{"formula": "GeHF5", "sg": "Cc", "xc": "r2SCAN+rVV10", "energy separation between the two highest valence bands [eV]": 0.22}
{"formula": "Ni14RhPt", "sg": "Amm2", "xc": "r2SCAN meta-GGA", "computed electronic band gap [eV]": 0.00}
{"formula": "CsPd2Cl5", "sg": "Pnma", "xc": "r2SCAN+rVV10", "m*_DOS (electrons) [mₑ]": 5.2, "effective density of states at the conduction band edge at 300 K [cm⁻³]": 3e+20, "spacing of the two lowest CBs [eV]": 0.00, "mh* [mₑ]": 11, "mh* (DOS) [mₑ]": 12, "effective valence band density of states (300 K) [cm⁻³]": 1.1e+21}
{"formula": "Ta2Nb5Sn", "sg": "I4/mmm", "xc": "r2SCAN meta-GGA", "Ta-5d N(EF) per eV per Ta atom": 0.83, "Nb-4d N(EF) per eV per Nb atom": 1.13, "Sn-5s N(EF) per eV per Sn atom": 0.085, "Sn-5p N(EF) per eV per Sn atom": 0.34}